Computed values

Within DFT (r2SCAN), the In4La9 (321) surface (space group #87) is found to have a surface energy σ of 0.78 J/m2.